tetragonal Mg4ZnO5 (I4/mmm) by GGA-PBEsol -> m_h* (harmonic average over directions) 0.845 m₀
scheelite-type ZrSiO4, +2% biaxial strain in the (100) plane by r2SCAN meta-GGA -> m_h* (harmonic average over directions) 1.438 m₀
trigonal SrCaSb4O12 (P-31m) by r2SCAN meta-GGA -> m_h* (harmonic average over directions) 3.422 m₀
alpha-cristobalite SiO2 by GGA-PBE -> m_h* (harmonic average over directions) 2.117 m₀
Ba2YNbO6 (Fm-3m) by DFT-LDA (remark: doubtful) -> m_h* (harmonic average over directions) 1.373 m₀
orthorhombic MoW3S8 (Imm2) by GFN1-xTB (tight binding) -> m_h* (harmonic average over directions) 0.753 m₀
triclinic MgSnS3 (P1) by r2SCAN meta-GGA (remark: doubtful) -> m_h* (harmonic average over directions) 1.118 m₀
rhombohedral NaLiNb2O6 (R3), at 12 GPa by GGA-PBE (remark: doubtful) -> m_h* (harmonic average over directions) 2.507 m₀
monoclinic HfSnGeSi3N8 (Pm), at 4.5 GPa by GGA-PBE (remark: doubtful) -> m_h* (harmonic average over directions) 1.505 m₀
monoclinic HfTi2SiO8 (C2/m), +2% biaxial strain in the (001) plane by GGA-PBE -> m_h* (harmonic average over directions) 2.389 m₀, E(ε) − E(0) 9.017 meV/atom, average in-plane stress (tensile positive) 7.053 GPa
monoclinic InAl3O6 (Cm) by GGA-PBEsol -> m_h* (harmonic average over directions) 5.715 m₀
tetragonal SrCaTe2 (P4/mmm) by GLLB-SC -> m_h* (harmonic average over directions) 0.409 m₀